Task: estimate the r²SCAN+SOC result for a neutral C interstitial in CaAuAl4Ge2 (R-3m) (32-atom cell, from the pure elements).
Answer: formation energy 3.02 eV

Task: estimate the r²SCAN+D3(BJ)-ATM result for AgCu4 (C2/m).
Answer: V/N 12.5 Å³/atom

Q: What does HSE06+D3 give for In3GaTe2Se2 (Pm)?
A: The calculated bandgap is 0.95 eV.

Task: estimate the GAM result for neutral H in an interstitial position in SrZn3Ga9 (P-1) (26-atom supercell).
Answer: N(E) within ~0.4 eV of E_F 0.333 states/eV per atom

Q: What does HSE06 give for the (110) surface of Y2ZnAl (P4/mmm) (7.5 Å film) (remark: doubtful: it includes the strain energy of another functional's geometry)?
A: The surface energy σ is 1.18 J/m^2.

Task: estimate the AM05 result for Al replacing B in LaCoBN (P4/nmm) (1/8 substitution).
Answer: N(E) within ~0.4 eV of E_F 0.369 states/eV per atom

Task: estimate the SG4 result for BaSrSO (I-4m2).
Answer: V/N 24.4 Å³/atom

Q: What does r2SCAN give for a neutral La vacancy in LaScGa2 (P4/mmm) (32-atom supercell, elemental reference states)?
A: The formation energy is 1.62 eV.

Task: estimate the SCAN result for a neutral Be-on-Ta antisite in Be17Ta2 (R-3m) (38-atom simulation cell, Ta-rich chemical potentials) (remark: doubtful: it includes the strain energy of another functional's geometry).
Answer: formation energy 2.47 eV

Task: estimate the PBEsol+DMFT result for Hf2Ti2Cr3N7 (R3m).
Answer: largest screened d-shell local moment in the paramagnetic phase 1.937 μ_B and maximum equal-time d-shell moment 2.456 μ_B

Task: estimate the r2SCAN result for the (11-20) surface of La2PtAl (R3m) (11.3 Å film).
Answer: mean nearest-neighbour distance 2.796 Å, film thickness t from the outermost nuclear positions 9.537 Å and shortest nearest-neighbor distance 2.529 Å

Task: estimate the PBEsol result for Ag replacing Zn (site 4 of 6) in MgZn3S2Se2 (P3m1) (1/18 substitution).
Answer: calculated width of the largest electronic gap close to E_F 0.956 eV and calculated electronic gap between occupied and empty levels 0.000 eV

Q: What does MACE-MPA-0 (machine-learned potential) give for the (010) surface of Pb4CdS5 (Immm) (11.7 Å film)?
A: The surface energy σ is 0.13 J/m^2.

Task: estimate the HISS result for Hg replacing Al (site 2 of 2) in D022 VAl3 (I4/mmm) (1/27 substitution).
Answer: N(E) within ~0.4 eV of E_F 0.234 states/eV per atom

Task: estimate the HSE06 result for Ag replacing Cd (site 5 of 5) in Cd5HgSe5Te (Cm) (1/15 substitution).
Answer: calculated width of the largest electronic gap close to E_F 0.987 eV and calculated electronic gap between occupied and empty levels 0.000 eV

Q: What does HISS+SOC give for a sheet of W2Mo3S6Se4 (Cm) (2 layers)?
A: The ionization energy is 5.83 eV.